DFT results

- Mo4GaGeC2 (P-6m2), (11-20) surface, 4.6 Å film: HSE06 (remark: doubtful: it includes the strain energy of another functional's geometry) γ_surf 2.22 J/m^2
- ZrSrPI (R3m), (112̄0) surface plane, 4.0 Å thick: HSE06 calculated Eg^dir 0.404 eV
- Zn₂HgMg₃Te₆ (P3m1), neutral Zn-site vacancy (site 2 of 2), supercell size: 36 atoms, reference: pure elements: PBEsol formation enthalpy 2.58 eV
- TiNbNi (Ima2): r2SCAN+rVV10 electronic density of states near the Fermi level (within about 0.2 eV) 1.012 states/eV per atom